Calculated properties

We ran r²SCAN+rVV10 on the reaction O-AlEt2* + H2O2 → O-AlEt(OOH)* + C2H6 (co-reactant's ligand exchange; following O-H* + AlEt3 → O-AlEt2* + C2H6; the grafted Al is bonded to one O and one OH of the surface) on α-cristobalite SiO2(101) with 4.9 single silanols per nm² (1.63 nm² cell) and found that its TS bond length of the new Al-O bond is 1.87 Å, its TS bond length of the new H-O bond is 1.36 Å, its TS bond length of the new H-C bond is 1.40 Å, its transition-state O-H bond length, shorter of the two bonds broken is 1.09 Å, its transition-state O-H bond length, longer of the two bonds broken is 1.25 Å and its saddle-point distance R(Al···C) of the bond broken in the reaction is 2.09 Å.